DFT results

[Ce(C2H6O7P2)(H2O)7]²⁺(aq) (tricapped trigonal prismatic, singlet, ligand bound by 2 phosphoryl O, protonated at alcohol O and phosphoryl O ×2; ligand, in any protonation state: 1-hydroxyethane-1,1-diphosphonate) was studied in ωB97M-V/SMD//B3LYP-D4 with no outer waters, where its HOMO energy level (E_HOMO) equals -10.252 eV, its LUMO eigenvalue (state may have diffuse character) equals -2.767 eV, its continuum solvation energy equals -1055.6 kJ/mol and its dipole moment in the center-of-mass frame equals 31.36 D.
The etch reaction NiCl2(s) + 2 Hacac(g) → Ni(acac)2(g) + 2 HCl(g) of bulk NiCl2 (R-3m) was studied in rev-vdW-DF2//r2SCAN+rVV10 (remark: only r2SCAN+rVV10 has a lab check's verdict; another spin state is close in energy), where its energy change of the overall reaction per etched atom equals 1.15 eV.
an unsupported (100) nanosheet comprising 6 cationic layers of m-Hf0.5Zr0.5O2 (P21/c) (alternating Hf and Zr planes, 1 O adsorbed as peroxide on each surface per 27 Å² cell) was studied in r2SCAN+rVV10 (remark: not checked against measurements), where its average metal–oxygen bond distance for O bonded to 2 cations on the side with the lower vacuum level equals 1.96 Å, its Bader charge averaged over O sites bound to 2 cations on the face of lower vacuum level equals -1.19 e, its average metal–oxygen bond distance for O bonded to 4 cations on the side with the lower vacuum level equals 2.23 Å, its Bader charge averaged over O sites bound to 4 cations on the face of lower vacuum level equals -1.36 e, its mean bond length of peroxide O bound to 2 cations (at the face with the lower vacuum level) equals 2.19 Å and its mean Bader charge of peroxide O bound to 2 cations (at the face with the lower vacuum level) equals -0.65 e.
Ag2 Ge1 Li1 (#225) was studied in RPBE (remark: not checked against measurements), where its areal ballistic conductance for transport normal to the (001) plane equals 0.569 ×10¹⁵ S/m², its areal ballistic conductance for transport normal to the (110) plane equals 0.573 ×10¹⁵ S/m², its areal ballistic conductance for transport normal to the (111) plane equals 0.579 ×10¹⁵ S/m² and its direction-averaged specific Sharvin conductance equals 0.573 ×10¹⁵ S/m².
Within harmonic transition-state theory on optB88-vdW//rev-vdW-DF2, the reaction Ir(MeCp)(cod)* → Ir(cyclo[CCH2CH2CHCHCH2CH2CH])(MeCp)* + H* on Ir(111) precovered with 0.6 (MeCp) per nm² (1.61 nm² cell, cod: 1,5-cyclooctadiene) (remark: the same calculation in rev-vdW-DF2 missed its lab check on clean surfaces' barriers; may be too fast, as any rise to the separated fragments isn't counted) is found to have a 200 °C forward rate constant, log10(k/s⁻¹) of 4.3, a 300 °C forward rate constant, log10(k/s⁻¹) of 5.6 and a 400 °C forward rate constant, log10(k/s⁻¹) of 6.4.
Within PBEsol ΔSCF on r2SCAN+rVV10 geometries, a surface Si atom (bonded to Cl and 2 Si, and to F of the adsorbate; 2.0 Å below the adsorbate-free surface's top heavy atom; one of 2 alike) beside reacted XeF2 (split into Xe (with no bond to the surface) and 2 × F (on Si)) on Cl–Si(100)(2×1) with one Si–Cl bond per dimer atom (adsorbed at an areal density of 0.85/nm²) (remark: its lab check passed, but had no case like this; other products may be lower) is found to have a Si 2p3/2 core-level binding energy (CLBE, from the surface's pre-adsorption vacuum level, aligned to one measured peak) of 106.81 eV and a Si 2p3/2 binding energy shift relative to the substrate peak of 1.80 eV.
Within ωB97M-V/SMD//B3LYP-D4, the intermediate in the aqueous cleavage of the Zr-N bond of ZrF3-NHZr(OH)3 (a cluster model of the oxidised surface of a nitride of Zr) by HCl (3 further explicit waters, etchant at 1 mol/L, its parts already together, a path on which the metal first binds the new group; at this point: with the bond whole and a new group other than water on the metal) is found to have a Zr–N(leaving group) Wiberg bond index of 0.48, a net atomic charge of the zirconium centre from intrinsic atomic orbitals of 1.75 e and an IAO atomic charge on the departing N atom of -0.97 e.
the dissociation of adsorbed CH3OH into adsorbed CH3O and H on Mo(110) with 2.3 preadsorbed Cp ligands per nm² (lateral cell area: 1.75 nm²) was studied in harmonic transition-state theory on optB88-vdW//rev-vdW-DF2 (remark: the same calculation in rev-vdW-DF2 missed its lab check on clean surfaces' barriers; the barrier may be too high, as the path starts above the reactants' lowest state), where its 200 °C forward rate constant, log10(k/s⁻¹) equals 9.8, its 300 °C forward rate constant, log10(k/s⁻¹) equals 10.4, its 400 °C forward rate constant, log10(k/s⁻¹) equals 10.8 and its log10 of the reverse rate constant in s⁻¹ at 300 °C, per site at unit coverages equals -3.7.
Within HSE06 ΔSCF on r2SCAN+rVV10 geometries, a Cl atom (bonded to Si; accepting an H bond from O) of intact adsorbed SiHCl3 on amorphous Al2O3 with 7.2 OH per nm² (coverage 0.90 per nm²) (remark: its lab check passed, but had no case like this; one small patch, and a learned potential made the glass; the surface is metastable, as it has a lower form; at best metastable, as a reacted form is lower; a bond of the surface opens) is found to have a Cl 2p3/2 core-level binding energy (CLBE, from the surface's pre-adsorption vacuum level, aligned to one measured peak) of 203.61 eV.
Within optB86b-vdW on r2SCAN geometries, Cu on Sc's site in Al3Sc (Pm-3m) (remark: not checked against measurements) is found to have an E_sol(Cu), μ_Cu = E_bulk(Cu), μ_Sc = E_bulk(Sc) of 2.59 eV.
A C atom (in C5H2F6O2; bonded to O and 2 C, and to C of the surface) of reacted hexafluoroacetylacetone (enol) (turned into C6H5F6O2 (with CH3 from the slab, on Si)) on amorphous SiO2 with 4.1 Si-CH3 groups/nm² (adsorbed at an areal density of 0.69/nm²) was studied in r2SCAN ΔSCF on r2SCAN+rVV10 geometries (remark: its lab check passed, but had no case like this; one small patch, and a learned potential made the glass; other products may be lower), where its C 1s core-level binding energy (CLBE, from the surface's pre-adsorption vacuum level, aligned to one measured peak) equals 292.93 eV.
Within r2SCAN-D4/SMD//B3LYP-D4, the aqueous reaction in which NH3 breaks the Sn-O bond of the Sn(CH3)(OH)2-OSn(OH)2CH3 cluster (a model for a tin-oxo metal oxide resist) (with 3 extra explicit water molecules and 1 M etchant, route where the new group first attaches to the metal) (remark: this method missed its lab check; includes the metal's uptake of water; the metal may hold too few waters; forms with a further bridge, which can be much lower, were left out) is found to have a ΔG(separated reactants → product complex) at 25 °C of -16.4 kJ/mol.